Calculated properties

crystal	symmetry	system	functional	work function [eV]
intermetallic Sc2CoSn6	Cmmm	(110) slab, spin polarisation off	DFT-r2SCAN	4.2
intermetallic Ni5Al3	Cmmm	(221) slab, spin polarisation off	DFT-r2SCAN	4.9
ThSbSe	P4/nmm	(111) surface	DFT-r2SCAN	3.2
ScZr2N3 (scandium zirconium nitride)	Immm	(105) slab	DFT-r2SCAN	2.0
intermetallic CaPt3	Pm-3m	(221) slab	DFT-r2SCAN	3.8
Ti6ON	P-31c	(10-10) surface	DFT-r2SCAN	3.2
Zr2NiP (zirconium nickel phosphide)	P21/m	(100) slab, spin polarisation off	DFT-r2SCAN	4.1
Ba3MgO	Pm-3m	(211) surface	r2SCAN+rVV10	2.3
SmNb2N4	Pnma	(100) surface	DFT-r2SCAN	2.5
Pd3Te4 (palladium telluride)	C2/m	(100) slab	RPBE	4.7
TiNbAs (titanium niobium arsenide)	Pnma	(012) slab	DFT-r2SCAN	3.8
T′-La2CuO4	I4/mmm	(101) surface	DFT-r2SCAN	5.0
Ti4Zn2N (titanium zinc nitride)	Fd-3m	(100) slab	DFT-r2SCAN	4.1
intermetallic ZrZnAl2	P4/mmm	(111) slab	r2SCAN+rVV10	4.5
intermetallic Y3Cu2Ga9	Immm	(001) slab	DFT-r2SCAN	3.9
Sc4ZrO (scandium zirconium oxide)	C2/c	(111) slab	r2SCAN+rVV10	3.5